First-principles data

When neutral Ga on the Pt site in Ba$_{2}$Pt$_{6}$GaGe (R-3m) (supercell size: 30 atoms, reference: pure elements) is calculated with HSE06 (remark: doubtful: it includes the strain energy of another functional's geometry), the E$_{f}$ is 0.48 eV.

We ran PBEsol+DMFT on Co2B2O5 (P-1) and found that its largest screened d-shell local moment in the paramagnetic phase is 2.895 Bohr magnetons and its largest instantaneous d-electron local moment is 2.914 Bohr magnetons.